With PBE+D3(BJ), we obtain for a substitutional I impurity at the S site (site 1 of 4) in ReMo₃S₈ (Pmm2) (1/16 substitution) a substitution energy of 1.49 eV.